Computed values

formula & case & method & ground-state partial charge on zirconium from Bader analysis [e] & change in Zr Bader charge relative to the perfect crystal [e] \\
\hline
m-ZrO$_{2}$ & C$_\text{i}$ defect, charge +4, atom: Zr with 7 O at 2.00 to 2.54 Å and 1 C at 2.76 Å, 2.8 Å from the defect & r2SCAN & 2.64 & -0.02 \\